CsSr2O6I (space group No. 148) by PBEsol+D3(BJ) -> θ_D^el 285.0 K
Hf2ZrPt (space group No. 123) by PBEsol -> θ_D^el 259.7 K
Al4PAs2Sb (space group I-4) by SevenNet-0+D3(BJ) (machine-learned potential) -> θ_D^el 330.9 K
La2SbTe (space group No. 123) by PBEsol -> θ_D^el 224.0 K